At the r²SCAN level, MgNi2RhB (space group P4/mmm, #123) shows a modulus of elasticity in shear of 89.6 GPa, an E-modulus of 230 GPa, a Poisson's ratio of 0.28, a calculated density of 7.12 g/cm^3, a bulk modulus under hydrostatic loading of 176 GPa and a universal anisotropy index A^U of 0.82.
According to r2SCAN+rVV10 shifted to the HSE06 gap, Cs3BiO4 (space group Imm2) has a n_a(589 nm) of 1.83, a refractive index along the b axis at 589 nm of 1.84 and a c-axis refractive index at 589 nm of 1.87.
According to r²SCAN, Co5NiPt4 (space group Pmmm) has a Co–Co nearest-neighbor distance of 2.34 Å, a d_NN(Ni–Pt) of 2.52 Å and a d_NN(Co–Pt) of 2.63 Å.
According to r2SCAN shifted to the HSE06 gap, SrCa4Cu2N4 (space group P4/ncc) has a theoretical onset–gap separation (E_onset − E_gap) of 0.18 eV, a photon energy at which the direct absorption coefficient reaches 10 μm⁻¹ of 2.47 eV, an absorption coefficient at 589 nm from direct transitions of 4.1 per μm and an ideal solar cell efficiency for a 0.5 μm thick absorber with direct absorption only of 27.8 %.
According to r²SCAN, Cu3(PO4)2 (space group R3, #146) has an energy above the convex hull of 86 meV atom⁻¹, an E_coh of 4.75 eV atom⁻¹ and a calculated density of 4.11 g/cm^3.
According to r²SCAN, Bi3(TeO6)(BO3) (space group P63) has an average electron effective mass of 0.62 mₑ.
At the r²SCAN level, MnPd7Te2 (space group I4/mmm, #139) shows a magnitude of the Mn spin magnetic moment with spin-orbit coupling of 4.29 Bohr magnetons and a net spin magnetic moment including spin–orbit interaction of 4.83 μB per formula unit.
At the r²SCAN level, Zr4Nb2C3S3 (space group C2/c, #15) shows a S 3p PDOS per atom integrated over occupied states of 4.6 and a centroid of the occupied S 3p PDOS (E_F = 0) of -5.34 eV.
At the r²SCAN level, HfPd3Au2 (space group Cmmm, #65) shows a R(450 nm) of 52 %, a R(550 nm) of 53 %, a R(633 nm) of 54 % and a R(650 nm) of 54 %.
At the r2SCAN+rVV10 level, Rb2SmErS4 (space group P2/m, #10) (remark: 4f levels left out) shows an energy above the convex hull of 4 meV atom⁻¹ and a calculated density of 4.70 g/cm^3.
At the HSE06 level, Ba3Ni2O6 (space group I4/mmm, #139) shows a theoretical electronic band gap of 0.00 eV.
According to r²SCAN, TiNi9In2 (space group P4/mmm) has a real permittivity ε′ at 633 nm of -13 and an ε″(633 nm) of 24.
According to r2SCAN+rVV10, C30H30Cl10N6Pu (space group P-1, #2) has a theoretical min. direct gap of 1.43 eV.
At the r²SCAN level, ZrIr7 (space group Fm-3m, #225) shows a real permittivity ε′ at 633 nm of -13 and an ε″(633 nm) of 31.
According to HSE06, SrCo(PO4)2 (space group R-3, #148) has a maximum magnitude of the atomic-sphere moment μ(Co) of 0.97 Bohr magnetons.
At the HSE06 level, CuPd3O6 (space group Cmmm, #65) shows a theoretical electronic band gap of 0.70 eV.